Calculated properties

DFT (r2SCAN) gives orthorhombic CdTi2O5 (Cmcm) (gap: HSE06, wavelength: 589, thickness: 500) a theoretical Kane energy EP of the lowest direct interband transition of 0.44 eV.
r2SCAN+D4 predicts that hexagonal Bi2Ge2Te5 (P-3m1) (gap: HSE06, wavelength: 193, thickness: 500) has a theoretical Kane energy EP of the lowest direct interband transition of 7.18 eV.
r2SCAN+rVV10 predicts that stannite CuZn2GaSe4 (I-42m) has a theoretical Kane energy EP of the lowest direct interband transition of 2.55 eV.
DFT (r2SCAN) predicts that triclinic ordered Ge0.4375Si0.5625 (P1) has a theoretical Kane energy EP of the lowest direct interband transition of 0.00 eV.
r2SCAN+U predicts that cubic TiV2O4 (Fd-3m) (gap: HSE06, wavelength: 589, thickness: 50) has a theoretical Kane energy EP of the lowest direct interband transition of 0.01 eV.
r2SCAN+U gives orthorhombic ScMoO4 (Pbcn) a theoretical Kane energy EP of the lowest direct interband transition of 0.00 eV, a theoretical energy of the absorption threshold above the fundamental gap of 0.19 eV, a birefringence value (Δn) at λ = 589 nm of 0.488 and a refractive index at 589 nm of 2.39.
r2SCAN+U predicts that double perovskite barium manganese tungstate (Fm-3m) has a theoretical Kane energy EP of the lowest direct interband transition of 0.00 eV, a theoretical energy of the absorption threshold above the fundamental gap of 0.20 eV, a birefringence value (Δn) at λ = 589 nm of 0.001 and a refractive index at 589 nm of 2.32.
DFT (r2SCAN) predicts that orthorhombic Sr2ScGaO5 has a theoretical Kane energy EP of the lowest direct interband transition of 0.28 eV.
r2SCAN+U predicts that monoclinic Cu5V2O10 (P2_1/c) has a theoretical Kane energy EP of the lowest direct interband transition of 0.02 eV, a theoretical energy of the absorption threshold above the fundamental gap of 0.28 eV, a birefringence value (Δn) at λ = 589 nm of 0.422 and a refractive index at 589 nm of 2.49.
DFT (r2SCAN) gives Cu2Ga2Te3S (Fmm2) a theoretical Kane energy EP of the lowest direct interband transition of 1.09 eV.
r2SCAN+U predicts that cubic NdCu3Fe4O12 (Im-3) (remark: 4f levels left out) has a theoretical Kane energy EP of the lowest direct interband transition of 0.21 eV, a theoretical energy of the absorption threshold above the fundamental gap of 0.04 eV, a birefringence value (Δn) at λ = 589 nm of 0.000 and a refractive index at 589 nm of 2.24.
DFT (r2SCAN) gives Bi2WO6 (Aea2) a theoretical Kane energy EP of the lowest direct interband transition of 0.01 eV.
DFT (r2SCAN) gives jeppeite (potassium hexatitanate) (C2/m) (gap: HSE06, wavelength: 589, thickness: 500) a theoretical Kane energy EP of the lowest direct interband transition of 0.05 eV.
DFT (r2SCAN) predicts that monoclinic Li2TiTeO6 (P2/c) has a theoretical Kane energy EP of the lowest direct interband transition of 0.00 eV.
DFT (r2SCAN) predicts that BaGa2GeS6 (P1) has a theoretical Kane energy EP of the lowest direct interband transition of 0.05 eV.
r2SCAN+U predicts that ferrous pseudobrookite (iron dititanate) has a theoretical Kane energy EP of the lowest direct interband transition of 0.03 eV, a theoretical energy of the absorption threshold above the fundamental gap of 0.10 eV, a birefringence value (Δn) at λ = 589 nm of 0.138 and a refractive index at 589 nm of 2.58.